{"formula": "ordered NbCu2Al0.5Ga0.5", "sg": "P4/mmm", "xc": "PBEsol", "density of states within about 0.4 eV of the Fermi level [states/eV per atom]": 0.519, "energy of mixing from NbCu2Al and NbCu2Ga in the P4/mmm structure [meV/atom]": -2.489}
{"formula": "Ti4Co7Ge3Si3", "sg": "R3m", "case": "neutral Ge_Co (6-fold site), 34-atom host supercell", "xc": "HSE06", "density of states within about 0.4 eV of the Fermi level [states/eV per atom]": 0.461}
{"formula": "Y3Si4", "sg": "Cmcm", "case": "Ga_Si (next to 3 Si and 6 Y), doped with 12.5% gallium", "xc": "r2SCAN", "density of states within about 0.4 eV of the Fermi level [states/eV per atom]": 0.418}
{"formula": "HfMoSi", "sg": "P31m", "case": "W substituting for Mo, 1 in 9", "xc": "PBEsol", "density of states within about 0.4 eV of the Fermi level [states/eV per atom]": 0.847}